First-principles data

According to DFT-r2SCAN, the (100) facet of Nb8La3O24 (C2/m, no. 12) (terminated by 2 O over Nb2O2) has a WF of 5.22 eV.

According to r2SCAN+rVV10, the (101) surface of Ba3Sb4 (Fdd2) (ending in Sb over Sb and Ba, from the bulk band edges) has an electron affinity χ of 3.20 eV.

At the r2SCAN with HSE06 band edges level, interstitial Cu in beta-Ga2O3 (C2/m) (in the growth that favours it most) shows a ΔE_f(q = +2) with the Fermi energy at the VBM of -1.58 eV, a ΔE_f(q = +1) with the Fermi energy at the VBM of -0.30 eV and a ΔE_f(q = 0) with the Fermi energy at the VBM of 3.85 eV.

At the r2SCAN with HSE06 band edges level, germanium at the arsenic position (Ge_As) in PtSi3As2 (P1, no. 1) (Wyckoff position 1a at (0.44, 0.69, 0.31), chemical potentials most favourable to the defect) shows a ΔE_f(q = 0) with the Fermi energy at the VBM of 0.86 eV and a ΔE_f(q = -1) with the Fermi energy at the VBM of 0.87 eV.

At the DFT-r2SCAN level, the (101) facet of MnMoV6 (P4/mmm, no. 123) (terminated by half a layer of V over 2 V and MoMn) shows a mean E_surf of 2.73 J/m^2 and a mean direction-averaged surface stress (tensile positive) of 0.7 N/m.

According to DFT-HSE06, an aluminum antisite on the copper site (Al_Cu) in Al2CuAgTe4 (I-4, no. 82) has an E(+2/0) - E_VBM of 1.14 eV and an E_CBM - E(+2/0) of 0.99 eV.

At the r2SCAN with HSE06 band edges level, a boron vacancy (V_B) in B2AsP (P-4m2, no. 115) (remark: further charges may be stable) shows an E(0/-1) - E_VBM of 0.86 eV, an E_CBM - E(0/-1) of 0.95 eV, an E(-1/-2) - E_VBM of 1.34 eV and an E_CBM - E(-1/-2) of 0.46 eV.

At the PBE0 level, a pair made of sulfur at the oxygen position and tungsten at the hafnium position (S_O–W_Hf) in monoclinic hafnium(IV) oxide (P2_1/c, no. 14) (remark: S_O–W_Hf(+6) may not be converged; the host may rearrange around S_O–W_Hf(+6); a level of S_O–W_Hf may be missing) shows an E(+6/+4) - E_VBM of 1.51 eV.

According to DFT-r2SCAN, the (010) facet of TlPr2 (Pmmn, no. 59) (terminated by Pr over Pr2Tl2) (remark: 4f moments left out) has a Pr magnetic moment (topmost sites, within atomic spheres) of 0.44 μB.

According to DFT-r2SCAN, the (0001) facet of La5Ge3 (P6_3/mcm, no. 193) (terminated by half a layer of La over La3Ge3) has an average surface stress (f_xx + f_yy)/2 (positive in tension) of 0.5 N/m.

According to r2SCAN+rVV10 with HSE06 band edges, a chlorine vacancy (V_Cl) in rubidium chloroplatinate (Fm-3m, no. 225) (growth conditions most conducive to defect formation) has an energy of defect formation with the Fermi level at the gap centre of 0.80 eV.

At the r2SCAN+rVV10 level, tantalum(IV) telluride (Pnma, no. 62) shows a layer-to-layer distance in the crystal of 6.76 Å and a minimum interlayer atom–atom distance of 3.72 Å.